Computed values

single layer of MoS2, one impact of a neutral 25 eV H atom, incident along the normal, on a line that passes 1.44 Å from S at the top and 1.89 Å from S at the top, slab at 0 K
functional: r2SCAN molecular dynamics
remark: one trajectory, not a mean
r_min(projectile–Mo) over the trajectory: 1.45 angstrom
r_min(projectile–S) over the trajectory: 1.42 angstrom
maximum recoil energy of any S target atom: 0.01 eV
maximum recoil energy of any Mo target atom: 0.01 eV